crystal; symmetry; case; method; remark; result
Mo2SSe2Te; R3m; neutral Te vacancy, 24-atom cell, from the pure elements; r²SCAN+rVV10; -; formation energy E_f 2.04 eV
Pd6NiAl2; -; film with its surfaces parallel to the (001) planes, ~12 Å thick ({110} of the parent tetragonal lattice); vdW-DF-cx; -; density of states N(E) averaged over approximately EF ± 0.2 eV 0.634 states/eV per atom
CaScZnGa; -; film with its surfaces parallel to the (110) planes, about 7 Å thick, with lanthanum in place of the outermost calcium; HSE06 hybrid DFT; -; computed E_gap 0.00 eV
MoCo2Al; P4/mmm; (110) surface, 7.6 Å film; PET-OMat-S (machine-learned potential); -; surface energy per unit area 2.56 J/m2
neptunyl difluoride (NpO2F2); R-3m; -; HSE06+D3(BJ); -; maximum local spin moment 0.816 Bohr magnetons
TiCu2Al3; Pm; -; MS-B86bl; -; density of states N(E) averaged over approximately EF ± 0.4 eV 0.395 states/eV per atom
TiNb2Ru3; P-3m1; (10-10) face, d_slab = 15.2 Å; HISS; doubtful: the cells may differ in a second way, such as a distortion that only some of them made, so their differences needn't come from the stated change; density of states N(E) averaged over approximately EF ± 0.2 eV 0.528 states/eV per atom
Sc2Mo2C3; C2/m; (001) surface, 15.5 Å film; GGA-PBEsol; -; surface energy per unit area 2.21 J/m2
Zr7TaC4N4; Pm; point defect Bi_Zr (site 3 of 7), site fraction 1/21; r2SCAN meta-GGA; -; "a 7.833 Å; lattice parameter b 3.230 Å; unit-cell edge length c 7.909 Å; doped-site bond distance d_avg, averaged over the 6 nearest neighbours 2.511 Å; ΔV/V (per-atom volumes) 1.543 %"
AgP2BiSe6; R-3; 2D sheet, 1 monolayer; r²SCAN+D3(BJ); doubtful; orientationally averaged effective hole mass (harmonic average) 1.000 m_0
Sc4PdNi3; R-3m; (10-10) face, d_slab = 3.9 Å; r2SCAN meta-GGA; -; density of states N(E) averaged over approximately EF ± 0.2 eV 0.746 states/eV per atom
thallous chloroplatinate (Tl2PtCl6); Fm-3m; (111) face, d_slab = 22.4 Å; PET-OMat-S (machine-learned potential); -; surface energy per unit area 0.03 J/m2